## La3Ru2 (R-3c)
HSE results
N(E) within ~0.4 eV of E_F: 0.439 states/eV per atom

## Ca3Rh8In (Cm, No. 8), neutral Ca antisite on the Rh site (CaRh) (site 4 of 4), 36-site supercell
r²SCAN results
N(E) within ~0.4 eV of E_F: 0.844 states/eV per atom

## Ni2AgAl3 (P4/mmm, No. 123)
TASK results
N(E) within ~0.4 eV of E_F: 0.305 states/eV per atom

## Ta2Ru5Co (P4/mmm, No. 123)
r²SCAN results
N(E) within ~0.4 eV of E_F: 1.066 states/eV per atom

## bcc Ta, substitutional Hf atom (HfTa), sublattice concentration 1/32
BEEF-vdW results
N(E) within ~0.4 eV of E_F: 1.364 states/eV per atom

## Y4InSe3 (I4/mmm), neutral H interstitial, 32-atom cell
GGA-PBEsol results
N(E) within ~0.4 eV of E_F: 0.310 states/eV per atom

## SrMo8C9 (Cc), middle pair
HSE results
N(E) within ~0.4 eV of E_F: 0.350 states/eV per atom

## Ag2Cu3 (P4/nmm, No. 129), Mg-for-Ag substitution (MgAg) (13-fold site), sublattice concentration 1/16
BEEF-vdW results
N(E) within ~0.4 eV of E_F: 0.303 states/eV per atom

## Y2Co4GaGe3 (P-4m2), In substituting for Ga, 1 in 4
GAM results
N(E) within ~0.4 eV of E_F: 0.814 states/eV per atom

## NbRu2Al (Fm-3m, No. 225), Zn-for-Ru substitution (ZnRu), sublattice concentration 1/16
r²SCAN results
N(E) within ~0.4 eV of E_F: 0.157 states/eV per atom

## MnFeNi2 (P4/mmm), Zn substituting for Ni, 1 in 16
r²SCAN results
N(E) within ~0.4 eV of E_F: 0.626 states/eV per atom
net magnetic moment of the simulation cell (spin only): 0.000 Bohr magnetons
maximum local spin moment: 3.422 Bohr magnetons

## Zr3Nb2TaGe4 (P2/m, No. 10)
GGA-PBEsol results
N(E) within ~0.4 eV of E_F: 0.409 states/eV per atom
mixing enthalpy with respect to P4/m Zr5TaGe4 and P4/m Nb5TaGe4: -10.92 meV/atom

## Ba2Zr6O13 (C2/m, No. 12), neutral vacant Ba site (VBa), 42-site supercell
vdW-DF2 results
N(E) within ~0.4 eV of E_F: 0.134 states/eV per atom

## SrPt4ZnSb (P-1, No. 2)
HSE results
N(E) within ~0.4 eV of E_F: 0.228 states/eV per atom

## Hf3Pt2NiAl3 (P31m, No. 157), neutral Ni antisite on the Pt site (NiPt), 27-site supercell
AM05 results
N(E) within ~0.4 eV of E_F: 0.401 states/eV per atom

## SiBi3O7 (P63, No. 173), neutral vacant O site (VO) (1-fold site), 44-site supercell
r2SCAN+rVV10 results
N(E) within ~0.4 eV of E_F: 0.325 states/eV per atom

## CaCuO2 (P4/mmm, No. 123), Sc-for-Cu substitution (ScCu), sublattice concentration 1/8
r²SCAN results
N(E) within ~0.4 eV of E_F: 0.153 states/eV per atom

## K2PdNiH6 (P-3m1, No. 164)
HSE results
N(E) within ~0.4 eV of E_F: 0.028 states/eV per atom

## AlB2-type BaGa2
LDA results
N(E) within ~0.4 eV of E_F: 0.645 states/eV per atom

## Ga5NAs4 (Imm2), neutral As vacancy (site 2 of 2), 30-atom cell
optB88-vdW results
N(E) within ~0.4 eV of E_F: 0.116 states/eV per atom

## Hf6PtAl2 (P-62m), neutral Hf vacancy (12-fold site), 27-atom cell
r²SCAN results
N(E) within ~0.4 eV of E_F: 0.811 states/eV per atom

## Ti15WSn4C8P4 (P3m1, No. 156)
HSE results
N(E) within ~0.4 eV of E_F: 0.275 states/eV per atom

## Ba3SrMg8 (R3m, No. 160)
r2SCAN+SOC results
N(E) within ~0.4 eV of E_F: 0.832 states/eV per atom

## TaNi2Te3, Pd-for-Ni substitution (PdNi) (9-fold site) in a sheet, sublattice concentration 1/12
GGA-PBEsol results
N(E) within ~0.4 eV of E_F: 0.561 states/eV per atom

## Nb2CuZn3 (P63/mmc, No. 194), Al-for-Zn substitution (AlZn), sublattice concentration 1/18
GGA-PBEsol results
N(E) within ~0.4 eV of E_F: 0.815 states/eV per atom

## HfTaB4 (P6/mmm)
GGA-PBEsol results
remark: doubtful
N(E) within ~0.4 eV of E_F: 0.229 states/eV per atom

## Nb5Ga4 (P63/mcm, No. 193)
HSE results
N(E) within ~0.4 eV of E_F: 0.340 states/eV per atom

## VMnS4 (P-1, No. 2)
rVV10 results
remark: doubtful
N(E) within ~0.4 eV of E_F: 0.503 states/eV per atom
degree of spin polarisation around E_F: -48.19 %
maximum local spin moment: 2.467 Bohr magnetons

## LaIrAl6 (P4/mmm)
PBEsol+SOC results
N(E) within ~0.4 eV of E_F: 0.337 states/eV per atom

## PdCuSn4 (Fmmm, No. 69), neutral Cu antisite on the Sn site (CuSn), 24-site supercell
N12 results
N(E) within ~0.4 eV of E_F: 0.427 states/eV per atom

## In2GaTe2Se (C2, No. 5), S-for-Se substitution (SSe), sublattice concentration 1/5
HSE results
N(E) within ~0.4 eV of E_F: 0.327 states/eV per atom

## PtPd3Se8 (C2/m, No. 12), neutral vacant Pd site (VPd) (site 2 of 2), 36-site supercell
r²SCAN results
N(E) within ~0.4 eV of E_F: 0.328 states/eV per atom